First-principles data

According to revPBE, C$_3$Ge$_2$Si$_4$Sn in Imm2 (remark: doubtful: it includes the strain energy of another functional's geometry) has an excess enthalpy over a mechanical mixture of Imm2 SnSi$_4$Ge$_5$ and Imm2 SnSi$_4$C$_5$ of 342.6 meV/atom.

At the revPBE level, ordered Sn$_{0.5}$Si$_2$Ge$_{0.5}$C$_2$ in Cm (remark: doubtful: it includes the strain energy of another functional's geometry) shows an excess enthalpy over a mechanical mixture of Imm2 SnSi$_4$Ge$_5$ and Imm2 SnSi$_4$C$_5$ of 198.2 meV/atom.